DFT results

TlIO2Cl2 in Cmcm was studied in r²SCAN + spin-orbit coupling, where its energy separation of the spin-split valence bands equals 0.00 meV, its valence-band spin-splitting coefficient α equals 0.00 eV Å, its conduction-electron spin splitting equals 0.00 meV and its k-linear conduction-band spin-splitting coefficient equals 0.00 eV Å.
Within r²SCAN + spin-orbit coupling, AgC2O2 in P2_1/c is found to have an energy separation of the spin-split valence bands of 0.00 meV, a valence-band spin-splitting coefficient α of 0.00 eV Å, a conduction-electron spin splitting of 0.00 meV and a k-linear conduction-band spin-splitting coefficient of 0.00 eV Å.
Within r²SCAN + spin-orbit coupling, KCa7Si3O12F3 in P31c is found to have an energy separation of the spin-split valence bands of 0.00 meV and a conduction-electron spin splitting of 0.00 meV.
Li3AsO4·8H2O in P1 was studied in r²SCAN + spin-orbit coupling, where its energy separation of the spin-split valence bands equals 0.00 meV and its conduction-electron spin splitting equals 0.00 meV.
CdIn4As4S in R3m was studied in r²SCAN + spin-orbit coupling, where its energy separation of the spin-split valence bands equals 0.00 meV, its conduction-electron spin splitting equals 2 meV and its k-linear conduction-band spin-splitting coefficient equals 0.72 eV Å.
C6H6N4O8 in P-1 was studied in r²SCAN + spin-orbit coupling, where its energy separation of the spin-split valence bands equals 0.00 meV, its valence-band spin-splitting coefficient α equals 0.00 eV Å, its conduction-electron spin splitting equals 0.00 meV and its k-linear conduction-band spin-splitting coefficient equals 0.00 eV Å.
Within r²SCAN + spin-orbit coupling, LiNbOsGe in F-43m is found to have an energy separation of the spin-split valence bands of 15 meV, a valence-band spin-splitting coefficient α of 0.31 eV Å and a conduction-electron spin splitting of 0.00 meV.
Rb3AsO3 in P213 was studied in r²SCAN + spin-orbit coupling, where its energy separation of the spin-split valence bands equals 0.00 meV and its conduction-electron spin splitting equals 8 meV.
Within r²SCAN + spin-orbit coupling, PdC10N2H10I2 in C2/m is found to have an energy separation of the spin-split valence bands of 0.00 meV, a valence-band spin-splitting coefficient α of 0.00 eV Å, a conduction-electron spin splitting of 0.00 meV and a k-linear conduction-band spin-splitting coefficient of 0.00 eV Å.
Na2ZnTiO4 in I-4 was studied in r²SCAN + spin-orbit coupling, where its energy separation of the spin-split valence bands equals 0.00 meV and its conduction-electron spin splitting equals 0.00 meV.
Within r²SCAN + spin-orbit coupling, Cs2PbO2 in P-1 is found to have an energy separation of the spin-split valence bands of 0.00 meV, a valence-band spin-splitting coefficient α of 0.00 eV Å, a conduction-electron spin splitting of 0.00 meV and a k-linear conduction-band spin-splitting coefficient of 0.00 eV Å.
RbHg2ScF8 in P-1 was studied in r²SCAN + spin-orbit coupling, where its energy separation of the spin-split valence bands equals 0.00 meV, its valence-band spin-splitting coefficient α equals 0.00 eV Å, its conduction-electron spin splitting equals 0.00 meV and its k-linear conduction-band spin-splitting coefficient equals 0.00 eV Å.
Ba2GeAs2 in P2_1/c was studied in r²SCAN + spin-orbit coupling, where its energy separation of the spin-split valence bands equals 0.00 meV, its valence-band spin-splitting coefficient α equals 0.00 eV Å, its conduction-electron spin splitting equals 0.00 meV and its k-linear conduction-band spin-splitting coefficient equals 0.00 eV Å.
Within r²SCAN + spin-orbit coupling, Cu2ZrS3 in C2/m is found to have an energy separation of the spin-split valence bands of 0.00 meV, a valence-band spin-splitting coefficient α of 0.00 eV Å, a conduction-electron spin splitting of 0.00 meV and a k-linear conduction-band spin-splitting coefficient of 0.00 eV Å.
RbNbO(P2O7) in P21/c was studied in r²SCAN + spin-orbit coupling, where its energy separation of the spin-split valence bands equals 0.00 meV, its valence-band spin-splitting coefficient α equals 0.00 eV Å, its conduction-electron spin splitting equals 0.00 meV and its k-linear conduction-band spin-splitting coefficient equals 0.00 eV Å.
KCuThSe2S in Cmcm was studied in r²SCAN + spin-orbit coupling, where its energy separation of the spin-split valence bands equals 0.00 meV, its valence-band spin-splitting coefficient α equals 0.00 eV Å, its conduction-electron spin splitting equals 0.00 meV and its k-linear conduction-band spin-splitting coefficient equals 0.00 eV Å.